DFT results

According to r²SCAN+rVV10, the reaction Si-H* + BuSH → Si-SBu* + H2 (BuSH = butanethiol) on Si(100)-2×1:H, with a single H on every dimer atom (1.18 nm² of surface per supercell) has a H-H separation at the saddle point (bond formed in the reaction) of 1.17 Å, a S–Si separation at the saddle point for the bond that forms of 2.45 Å, a d_TS(Si–H) of the bond cleaved in the reaction of 1.71 Å, a d_TS(S–H) of the bond cleaved in the reaction of 1.52 Å and a lower bound on the saddle-point imaginary frequency of 1098 cm-1. At the LDA level, polar o-HfO2 co-doped on the cation sublattice with Si (3.12%) and Sn (3.12%) (fully relaxed, single Hf30SiSnO64 SQS) (remark: not checked against measurements) shows an average high-frequency dielectric constant ε_∞ of 5.11. At the ωB97M-V/SMD//B3LYP-D4 level, the intermediate in the aqueous oxidation of the Ge-Si bond of GeH2(OH)-SiH3 (a cluster model of SiGe) by HO2⁻ (3 further explicit waters, etchant at 1 mol/L, multistep oxidation; at this point: with the bond whole) shows a Wiberg bond index (WBI) for the Ge-Si bond to the departing group of 0.92, a charge of the central Ge in Knizia's intrinsic atomic orbital scheme of 0.57 e and a leaving-silicon IAO charge of 0.54 e. According to HISS, interstitial N in beta-Si3N4 in P63/m (net spin 0 μB at charge -1 and 1 μB at charge -2, in a metastable form at charge -1) (remark: one charge is never the lowest (negative U); such values missed their lab check) has a vertical photoionization energy for electron emission from charge state -2 of 4.39 eV and a classical (Franck-Condon) emission energy for radiative hole capture at charge -2 of 2.24 eV. At the scalar-relativistic MP2 level, an isolated H⁰–Hg⁰ atom pair (state: lowest found, energy reference: free atoms) (remark: not checked against measurements) shows an interaction energy at a separation of 0.7 Å of 45.06 eV, an interaction energy at a separation of 0.8 Å of 26.73 eV, an interaction energy at a separation of 0.9 Å of 15.96 eV, an interaction energy at a separation of 1 Å of 9.442 eV, an interaction energy at a separation of 1.1 Å of 5.437 eV and an interaction energy at a separation of 1.2 Å of 2.981 eV. According to r2SCAN, an O atom (bonded to 1 In, 1 Ga and 1 Zn; 3.70 Å from the defect) at interstitial H (charge +1; as a hydroxyl; nearest metals Ga at 2.2 Å, Zn at 2.3 Å, Zn at 2.4 Å, In at 3.1 Å and Ga at 3.1 Å) in reduced-density amorphous InGaZnO4 (ρ = 4.75 g cm⁻³) (remark: such values missed their lab check; a learned potential made the glass; includes a lasting rearrangement of the glass) has an oxygen-17 quadrupolar coupling C_Q of 5.53 MHz and an EFG asymmetry parameter η of 0.27. At the LAK on r²SCAN geometries level, an O atom (bonded to 3 In and 1 Ga; 3.26 Å from the defect) at interstitial H (charge -1; as a hydroxyl; nearest metals Zn at 2.3 Å, In at 2.6 Å, Ga at 2.7 Å, In at 2.8 Å and Ga at 2.8 Å) in amorphous multicomponent oxide with In, Ga and Zn cations in a mole ratio of 1:1:4 (remark: such values missed their lab check; a learned potential made the glass; it may ionize in a larger cell; metals trap two of the electrons, and in HSE06 such forms are almost never as stable as charge +1) shows an oxygen-17 quadrupolar coupling C_Q of -1.83 MHz. According to optB88-vdW//rev-vdW-DF2, the reaction Hf(N(CH3)2)2* → Hf(N(CH3)2)* + N(CH3)2* on Si-terminated HfSi(210) (axes b < c < a) (remark: this method puts whole depositions too far uphill) has a reaction energy with each species adsorbed separately of 1.05 eV. At the r²SCAN+rVV10 on rescaled PBEsol geometries level, the [11-2]-oriented open step edge on the (111) face of Al3Sc (L12 structure, unreconstructed, one layer high, from the vicinal (243) surface with terraces 8.6 Å wide, second lowest-energy edge termination in PBEsol at midway chemical potentials, whose least coordinated atom is Al with 6 neighbours, with 0.33 fewer Sc atoms per period than the crystal and its terraces would have) (remark: this method missed its lab check) shows a step energy per repeat unit at the midpoint of the pure-element chemical potential limits of 1618 meV, a formation energy per unit length of step edge (chemical potentials centered between the pure-element bounds) of 161.9 meV/Å, a ledge energy per edge period in equilibrium with a pure aluminum reservoir of 1292 meV and a ledge energy per edge period in equilibrium with a pure scandium reservoir of 1943 meV. According to r²SCAN ΔSCF on r²SCAN+rVV10 geometries, a Si atom (bonded to 2 N and 2 C) of intact adsorbed SiMe2(NMe2)2 on Ir(111) slab with a p(2×2) array of O adatoms in threefold fcc positions (¼ monolayer) (adsorbate coverage of 0.98 per nm²) (remark: not checked against measurements; the hole is probably overscreened in this small cell) has a core-level Si 2p3/2 binding-energy shift (relative to Si bonded to 2 N and 2 C in gaseous SiMe2(NMe2)2, after adding the adsorbate-free surface's work function) of 0.71 eV and a final-state (screening) part of the Si 2p3/2 shift (relative to Si bonded to 2 N and 2 C in gaseous SiMe2(NMe2)2, after adding the adsorbate-free surface's work function) of -1.66 eV. According to LDA on r²SCAN+rVV10 geometries, an isolated slab with 2 metal-atom layers built from bulk Fm-3m HfO2 in the (100) orientation (clean slab with symmetry constraints) (remark: not checked against measurements; keeps its phase only while its symmetry is held) has a specific surface energy (mean of both faces) of 3.3 J/m^2, an E − E(bulk monoclinic P21/c) of 2758.4 meV per cation and an absolute difference in E_vac between the top and bottom surfaces of 0.00 eV. At the r2SCAN level, SnO2 (P42/mnm) with Cl on 2.08% of the O sites (1.1×10²¹ cm⁻³) (periodic array of neutral dopants, at the undoped r2SCAN lattice, site symmetry mm2, no spin-orbit coupling) (remark: not checked against measurements; another form is close in energy, and other methods may prefer it) shows a band velocity at E_F normalised to the undoped value after correction for band folding by the dopant array of 1, a Fermi-surface spectral weight of the unfolded band of 97 %, a Cl-projected weight of the band at E_F of 1.4 % and a replaced-atom character of the undoped band at the Fermi surface of 1.0 %.